We ran r2SCAN+rVV10 on Mn2CsPSe [I4mm] and found that its magnetic moment is 0.00 μB per atom. When Lu2Mg3Co2 intermetallic [Cmmm] is calculated with DFT-r2SCAN, the V/N is 21.1 Å³ per atom. When LiV2O4 [P2/m] is calculated with r2SCAN+U, the site magnetic moment (max.) is 1.40 μ_B, the magnetization is 0.54 T, the absolute DOS spin polarization at E_F is 100 % and the E(lowest non-FM order) − E(FM) is 21 meV per magnetic atom. When PaRh6GeAs3 [P-6m2] is calculated with DFT-r2SCAN, the V/N is 15.6 Å³ per atom. When CaLuAu2Si2 (calcium lutetium gold silicide) [P-6m2] (NSP calculation) is calculated with DFT-r2SCAN, the volumetric mass density is 9.19 g/cc, the cohesive energy E_c is 4.54 eV/atom and the DOS(E_F) is 0.46 per eV per atom. We ran DFT-r2SCAN on Fe2OCl4 [C2/m] and found that its E(lowest non-FM order) − E(FM) is -300 meV per magnetic atom. We ran r2SCANh on monoclinic NbInO4 and found that its magnetic moment is 0.00 μB per atom. When YbAu [Pm-3m] is calculated with DFT-r2SCAN, the heat of formation is -0.92 eV/atom. We ran DFT-r2SCAN on PtGeTe [P213] and found that its magnetic moment is 0.00 μB per atom. When LiSnN [R3m] is calculated with DFT-HSE06, the calculated energy gap is 1.81 eV. When Cs2TlBiCl6 (cesium thallium bismuth chloride) [Fm-3m] is calculated with DFT-HSE06, the calculated minimum direct energy gap is 2.48 eV. When Ru2NbO6 [P42/mnm] (double counting: following, kelvin: 600) is calculated with PBEsol+DMFT at 600 K, paramagnetic, the PM-state E_gap (DMFT) is 0.0 eV, the m*/m_band (DMFT) is 1.9, the DMFT electronic specific heat coefficient per formula unit is 29.4 mJ/(mol K²), the DMFT long-time local moment along one axis in the paramagnetic state, maximum over sites is 0.7 μ_B and the largest single-axis instantaneous local moment from dynamical mean-field theory is 1.61 μ_B.